PBEsol (partly with r2SCAN force constants) + T-matrix and Boltzmann transport run on 3C-carborundum, point defect Sb_C, charge state +1, free-carrier scattering neglected, defect concentration 1 × 10²⁰ cm⁻³ (remark: the same calculation in r2SCAN missed its lab check on dopants that give free carriers; may not be converged in the phonon mesh) finished: phonon thermal conductivity at room temperature with the defect's mass mismatch but unchanged force constants = 178 W/m·K
r2SCAN-D4//ωB97X-D3(BJ) run on gas-phase ion-pair formation e⁻ + InMe2F → InMe2⁺ + F⁻ + e⁻ (remark: not checked against measurements) finished: thermochemical threshold at 0 K = 7.78 eV
r2SCAN+rVV10 run on Si(100)-(2×1) with one OH and one H on each dimer, all OH on the same side of the dimer row, after replacing 3.4 OH per nm² by Cl, removal of one surface atom as SiCl2(g), periodic surface cell, 1.18 nm² in area (remark: not checked against measurements; an upper bound) finished: E_removal (easiest site found, any ligands from the surface) = 5.72 eV
r2SCAN run on wolfram (space group Im-3m, No. 229), under hydrostatic tension (remark: past the first instability in r2SCAN) finished: stored elastic energy at 12% mean normal strain = 1434.0 meV per atom, stored elastic energy at 14% mean normal strain = 1839.0 meV per atom, stored elastic energy at 16% mean normal strain = 2264.4 meV per atom, stored elastic energy at 18% mean normal strain = 2703.3 meV per atom, stored elastic energy at 20% mean normal strain = 3150.0 meV per atom
r2SCAN+rVV10 run on otherwise H-covered Si(001)-2×1, reaction B2H6(g) → BH3* + BH3(g) (dissociative adsorption; one BH3 stays on the Si atom) at the two atoms of one dimer (bare Si and bare P), 2.36 nm² cell (remark: not checked against measurements) finished: E_ads before reaction (negative = bound) = -0.22 eV, reaction energy from separated reactants to separated products = 1.13 eV, reaction energy for the lowest-energy site found, between separated reactants and separated products = 0.80 eV
ωB97M-V/SMD//B3LYP-D4 run on TS2 (Zr–O bond cleavage, ZrO2 model cluster ZrF3-OZr(OH)3, aqueous HF + H3O⁺ etchant), 3 further explicit waters, etchant at 1 mol/L, its parts already together, a path on which the metal first binds the new group; at this point: 2 H transfers finished: Wiberg bond order between the central Zr and the leaving O = 0.32, charge of the central Zr in Knizia's intrinsic atomic orbital scheme = 1.92 e, net atomic charge of the leaving O from IAO population analysis = -0.77 e
optB88-vdW on rev-vdW-DF2 geometries run on bare α-Al2O3(0001) slab, ordered monolayer of the thiol C11H24S (R-SH → RS* + H*, R = undecyl, H* on a surface anion), Γ = 2.56 molecules nm⁻², 1/cell (remark: not checked against measurements) finished: ΔE_rxn per molecule (vs uncoated surface + gas, negative if favourable) = -2.75 eV
LDA run on polar Pca2₁ HfO2 containing Ca on 3.12% of cation sites together with compensating O-site vacancies on 1.56% of O sites, polar-phase (001) in-plane lattice, ε∥ = -1%, this phase in its lowest-energy epitaxial orientation, single quasirandom Hf31CaO63 supercell (remark: not checked against measurements) finished: min(apc, bpc, cpc) = 4.931 Å, bpc (apc ≤ bpc ≤ cpc) = 5.052 Å, length of the longest pseudocubic cell edge = 5.133 Å